reactant adduct of the vapor-phase abstraction step RuOF4 + SiCl3 → RuOF3 + SiCl3F, doublet state by PBE0-D3(BJ)//ωB97X-D3(BJ) (remark: not checked against measurements) → relative enthalpy at 298 K (vs. separated reactants) -13.0 kJ mol⁻¹
SiO2(101) (α-cristobalite, 4.9 single silanols/nm²), band of the bend of OH bonded to Si (mixed with the Si-O stretch of OH bonded to Si; motion of the slab's own bonds; 4 modes per cell) at the reacting site before the step O-H* + SiMe2(NMe2)2 → O-SiMe2(NMe2)* + HNMe2, simulation cell of 1.6 nm² by PBEsol (remark: not checked against measurements) → IIR per cell (E ⊥ surface) 85 km/mol
perovskite SrSnO3, (111) film at +2% biaxial strain, space group P21/c, pseudocubic axes a ≤ b ≤ c, single domain at 0 K and fixed strain by PBEsol (remark: not checked against measurements) → mean static dielectric constant ε0 18.2, static εr perpendicular to the film surface 16.6, static relative permittivity along the a axis 17.5, static relative permittivity along the b axis 17.5, static εr along c 19.5
TiI4* + AlI2* -> AlI3* + TiI3* on γ-TiAl(110) with Al termination by optB88-vdW//rev-vdW-DF2 (remark: the same calculation in rev-vdW-DF2 missed its lab check; an adsorbed state has a lower form, perhaps behind a barrier; the path may rise further; a lower minimum lies just before the saddle; only an estimate, as no saddle converged; a reactant or product has no intact minimum; further bonds break past the saddle; the top lies below the separated reactants or products) → activation barrier with respect to the separately adsorbed reactants -0.02 eV
a free-standing (001) film of 10 cation layers cut from rutile (P42/mnm) TiO2, bare by r²SCAN on r²SCAN+rVV10 geometries (remark: not checked against measurements; these methods wrongly put other TiO2 phases below rutile) → relative energy with respect to the bulk rutile phase (P42/mnm) 376.3 meV per cation
IGZO (InGaZnO4) [P2/m, no. 10], tungsten–vacancy defect pair (W_In–V_Zn), Ga and Zn ordered in rows, charge +2, spin 1/2, on the In site with 6 O at a mean 2.19 Å, about C1 symmetry, nucleus: In with 6 O at 2.13 to 2.29 Å, 3.27 Å from the atom with the most spin by HSE06 (remark: not fully relaxed; the isotropic part lacks core polarization) → ¹¹⁵In hyperfine A-tensor eigenvalue with the smallest absolute value -11.7 MHz, principal ¹¹⁵In hyperfine coupling constant of intermediate magnitude -12.1 MHz, A(¹¹⁵In) principal value (largest in magnitude) -12.4 MHz
Zr3Cu2Zn [Fd-3m], r2SCAN structure by HSE06 + Boltzmann transport with a constant mean free path (remark: the same calculation in r2SCAN missed its lab check) → apparent carrier conc. n_Hall at 295 K (from magnitude of avg. RH) 3.03 ×10²² cm⁻³, μH/λ at 295 K (mean free path λ in nm) 1.14 cm² V⁻¹ s⁻¹
beta-silicon nitride, magnesium–oxygen defect pair (Mg_Si–O_N), lowest-energy structure taken separately for each charge by DD-r²SCAN (remark: not checked against measurements) → Ω_rel for q = +1 with EF at the valence-band maximum 8.4 Å^3, trace of the relaxation volume tensor for q = +1, EF at the CBM 10.7 Å^3
a-Al2O3 with a surface OH coverage of 7.2 per nm², reaction O-H* + HfCl4 → O-HfCl3* + HCl at a full inhibitor layer of ethanol (bound by EtOH + OH* → C2H5O* + H2O; 5.4 per nm²), in-plane cell area 1.11 nm², pressure of the gas 10 Pa by transition-state theory on ωB97M-V//r²SCAN+rVV10 (remark: not checked against measurements; one patch of a glass that a learned potential made; the slab has a lower form; with estimated vibrations) → base-10 logarithm of the unimolecular rate constant from the adsorbed state in s⁻¹ at 250 °C 4.1
Al(CH3)3 adsorbed on Al/Ni-terminated NiAl(110) precovered with 1.2 acac per nm², 1.64 nm² cell, acac: acetylacetonate by rev-vdW-DF2 (remark: this method missed its lab check on clean surfaces) → adsorption energy (negative values indicate binding) -1.01 eV
gas-phase reaction SiH3(OtBu) → SiH2(OtBu) + H by a collision-limit estimate on CCSD(T)//PBE0-D3(BJ) (remark: not checked against measurements) → upper-bound log10 k(p→∞) at 200 °C, with k in s⁻¹ -25.8, upper-bound log10 k(p→∞) at 300 °C, with k in s⁻¹ -18.4, upper-bound log10 k(p→∞) at 400 °C, with k in s⁻¹ -13.1
a free-standing (111) film of 8 cation layers cut from monoclinic (P21/c) HfO2, bare by one-shot HSE06 on r²SCAN+rVV10 orbitals and geometries (remark: not checked against measurements; the k-mesh can miss a band edge) → mean IE of the two faces 7.93 eV, electron affinity E_vac − EC (avg. of both sides) 2.30 eV, theoretical VBM–CBM gap (counting any surface states) 5.63 eV